{"formula": "Al2GaInN4", "sg": "P3m1, #156", "case": "point defect Vac_N^0 (site 5 of 8), 48-atom supercell, referenced to the pure elements", "xc": "r2SCAN", "defect formation energy [eV]": 5.6}
{"formula": "Mo3NbS8", "case": "point defect Vac_Mo^0 (site 3 of 3) in a sheet, 36-atom supercell, referenced to the pure elements", "xc": "PET-OMat-S (machine-learned potential)", "defect formation energy [eV]": 6.3}